## Si₂Ti (space group Cmcm, #63), Ru diffusing by the vacancy mechanism, substituting for Ti, with an Ti vacancy partner, cell setting a < c < b
r²SCAN results
remark: not checked against measurements; an upper bound; activation energies built on it missed their lab check
migration energy along [100]: 4.35 eV
upper bound on Em for in-plane migration in (010): 4.87 eV
maximum saddle-point energy of the dopant-moving jumps, with the lowest dopant–vacancy pair as zero: 3.62 eV

## diffusion of the interstitial B along the coincidence interface of Al3Sc(111) with Ta-terminated WC-type TaN(0001), 1:4 lattice match, 0° rotation, strains of -1.6% and -1.6% in TaN
GGA-PBEsol results
remark: the same calculation in r2SCAN missed its lab check; an idealized interface
migration barrier along [101̄]: 1.90 eV
migration barrier along [1̄21̄]: 1.90 eV
lowest-direction migration energy relative to bulk: 0.27 eV
migration barrier in the easiest direction minus the bulk's, plus the segregation energy: -0.64 eV

## diffusion of the pair of substitutional S and a vacancy on Al sites in bulk Al3Sc
rev-vdW-DF2 results
remark: the same calculation in r2SCAN missed its lab check
energy barrier for migration: 1.24 eV

## diffusion of the pair of substitutional Ge and a vacancy on Si sites along the (211) twin boundary in C11b WSi2
GGA-PBEsol results
remark: not checked against measurements
migration barrier along [12̄0]: 1.82 eV
migration barrier along [215̄]: 1.82 eV
lowest-direction migration energy relative to bulk: 1.00 eV